Simulation summary

Q: What does r2SCAN give for tetragonal Mn2NiAu2 intermetallic [I4/mmm]?
A: The magnetic moment per atom is 0.00 μB per atom.

Q: What does r2SCAN give for cubic LiNiZnGa intermetallic [F-43m]?
A: The magnetic moment per atom is 0.00 μB per atom.